DFT results

PBE+D3(BJ) run on AlBNP (P-6m2), Ti atom occupying an Al lattice site (Ti_Al), on 1 of 9 sublattice sites (remark: doubtful: the moment doesn't fit the electron count, so bands are partly filled on this k-mesh) finished: total spin moment ms of the cell = 0.552 Bohr magnetons, maximum local spin moment = 0.036 Bohr magnetons
DFT (PBEsol) run on ordered Hf0.5Zr0.25Ti0.25O2 (P-42m), Ta atom occupying a Zr lattice site (Ta_Zr), on 1 of 4 sublattice sites finished: total spin moment ms of the cell = 1 Bohr magnetons, maximum local spin moment = 0.218 Bohr magnetons